{"formula": "m-HfO2", "case": "Se substitutional on O (SeO), O site surrounded by 3 Hf atoms averaging 2.08 Å away, m_tot(q = +6) = 0 μB, m_tot(q = +5) = 1 μB, q = +5 not in its ground-state configuration", "xc": "r2SCAN", "remark": "it has rearranged away from the named sites; one charge is never the lowest (negative U); an unsure charge correction; the host also self-traps holes; such barriers missed their lab check, and real ones can be far lower", "classical hole trapping barrier from configuration-coordinate potential energy curves, defect charge +5 before capture [eV]": 0.19, "hole capture barrier from Marcus theory (initial charge state +5) [eV]": 0.10}